Computed values

Crystal  Symmetry  System  Theory  Remark  Average phonon-defect scattering rate at 1.5 THz due to force-constant changes only [ns⁻¹]
GaInZnO4  R3m  iron dopant on an indium site, chemically ordered model, uncharged defects at 1E20/cm³, 5 unpaired e⁻ per defect  PBEsol (partly with r2SCAN force constants) + T-matrix and Boltzmann transport  the same calculation in r2SCAN missed its lab check; leaves out scattering by the defect's spin or reorientation; the real, disordered material conducts heat much less well  0.39